Simulation summary

Task: estimate the r2SCAN+rVV10 result for a neutral F vacancy in WPO4F [C2/c] (28-atom cell, from the pure elements).
Answer: defect formation energy 1.85 eV

Task: estimate the r2SCAN+D3(BJ) result for a neutral Vac$_{\mathrm{Mg}}$ center (12-fold site) in Zn$_{6}$Mg$_{6}$Ca [P6/mmm] (39-atom cell, chemical potentials of the pure elements).
Answer: defect formation energy 0.68 eV

Task: estimate the PBEsol result for a Hg$_{\mathrm{Zn}}$ center in ZnNb$_{3}$ [Pm-3n] (1 out of 8).
Answer: density of states within about 0.4 eV of the Fermi level 1.217 states/eV per atom

Q: What does PBEsol give for Hf$_{4}$ZnMg$_{3}$N$_{8}$ [C2] (remark: doubtful: it relaxed to a cell whose proportions differ from the given one's by over 8%)?
A: The mean electron mass is 0.68 electron masses.

Task: estimate the SevenNet-0 (machine-learned potential) result for a neutral F$_{\mathrm{i}}$ center in AlGaInSb$_{3}$ [P3m1] (36-atom cell, chemical potentials of the pure elements).
Answer: defect formation energy -3.12 eV

Q: What does r2SCAN+rVV10 give for a VSr$_{2}$N$_{3}$(001) slab [C2/c] (film thickness 18.3 Å)?
A: The ionization potential is 4.03 eV.

Task: estimate the r2SCAN result for CoPtCu [I4mm].
Answer: net moment 0.76 μB per atom

Task: estimate the SevenNet-0+D3(BJ) (machine-learned potential) result for Bi$_{2}$ZnF$_{12}$ [P-1].
Answer: shear modulus (Hill average) 13.87 GPa, Young's modulus (Hill average) 33.48 GPa and Poisson's ratio (Hill average) 0.207

Q: What does r2SCAN+D3(BJ) give for a neutral Vac$_{\mathrm{Mo}}$ center (next to 6 S) in Mo$_{3}$S$_{3}$Se$_{2}$Te [P3m1] (cell size N$_{atoms}$ = 36) (remark: doubtful: the moment doesn't fit the electron count, so bands are partly filled on this k-mesh)?
A: The net spin moment of the cell is 3.133 μB and the largest spin moment on one atom is 0.270 μB.

Task: estimate the HSE06 result for a neutral Vac$_{\mathrm{I}}$ center (site 1 of 3) in ordered Rb$_{0.8}$K$_{0.2}$I [Immm] (cell size N$_{atoms}$ = 30).
Answer: theoretical widest gap near the Fermi level 3.809 eV, theoretical gap between filled and empty levels 0.362 eV, net spin moment of the cell 1 μB and largest spin moment on one atom 0.025 μB

Task: estimate the HSE06 result for the (11-20) surface of Ga4BAs4Sb [R3m] (7.9 Å film).
Answer: electron affinity 3.88 eV

Task: estimate the r2SCAN-L result for Ni6TiSi3Ge [Amm2] (remark: doubtful: it includes the strain energy of another functional's geometry).
Answer: energy of mixing from Ni6TiGe4 and Ni6TiSi4 in the P-6m2 structure -5.639 meV/atom